[rev-vdW-DF2] reaction Al(dmap)(CH3)* → Al(dmap)* + CH3* on Al-terminated Ni2Al3(10-11), dmap: 1-dimethylamino-2-propoxide (remark: this method puts whole depositions too far uphill): reaction energy (each species adsorbed separately) = -0.04 eV